cubic Ga2Sc6CO (Fm-3m) by r2SCAN → spectral reflectance R(λ) at 450 nm 49 %, spectral reflectance R(λ) at 550 nm 46 %, spectral reflectance R(λ) at 633 nm 53 %, spectral reflectance R(λ) at 650 nm 52 %
tetragonal ZrNi15Sb4 (zirconium nickel antimonide) (P4/mmm) by r2SCAN → occupation n_5p per Sb atom 3.6, centroid of the occupied Sb 5p PDOS (EF = 0) -5.48 eV